{"formula": "H/Mo(110) at a coverage of 3.6 atoms/nm²", "case": "recoil ejection of MoH from the surface, kick along the outward normal to the group MoH as a whole with ligands that it shared with its neighbours, which has 10 Mo-Mo and 2 H-Mo bonds to the surface and whose Mo lies 1.07 Å below the highest atom, 0.84 nm² cell at 0 K", "xc": "r²SCAN molecular dynamics", "remark": "this method missed its lab check on differences between elements' cohesive energies", "threshold recoil energy (at which the Mo leaves as Mo) [eV]": 7.80}
{"formula": "m-ZrO2(-111) surface, modified from bare by replacing O with 2 F (0.8 nm⁻²)", "case": "recoil ejection of ZrF from the surface, kick along the outward surface normal applied to ZrF as a unit, bridging ligands included, 5 Zr-O, 1 Zr-F and 1 F-Zr surface bonds, Zr 1.15 Å beneath the topmost atom, 1.33 nm² supercell, T = 0 K", "xc": "r²SCAN molecular dynamics", "remark": "not checked against measurements; may be off, as the trajectory didn't conserve energy well; a weaker kick sends it skimming sideways, and might free it in the end; the threshold for a recoil of one of its atoms alone could be quite different", "threshold recoil energy (at which the Zr leaves as ZrF2O) [eV]": 20.4}
{"formula": "O/Al(110) at a coverage of 4.4 atoms/nm²", "case": "recoil ejection of AlO from the surface, AlO with its shared ligands kicked outward normal to the surface, its Al bonded to 1 surface Al and 3 surface O atoms, its O atoms making 1 bonds to surface Al, Al 0.94 Å under the uppermost atom, 0.90 nm², 0 K", "xc": "r²SCAN molecular dynamics", "remark": "this method missed its lab check on differences between elements' cohesive energies; the threshold for a recoil of one of its atoms alone could be quite different", "threshold recoil energy (at which the Al leaves as Al2O) [eV]": 11.7}